When Ca5La3Cu8O16 [P4/mmm] is calculated with r²SCAN, the elastic shear modulus is 63 GPa and the elastic modulus (E) is 165 GPa.
When HgCd4Te5 [R3m] is calculated with HSE06+D3, the V/N is 33.5 Å³/atom.
When the (105) surface plane of FeAlGe [I4mm, no. 107] is calculated with r²SCAN, the surface energy γ is 1.35 J m-2.
We ran r2SCAN+rVV10 on the (100) surface plane of CdSnAsP [I212121, no. 24] and found that its surface energy γ is 0.79 J m-2.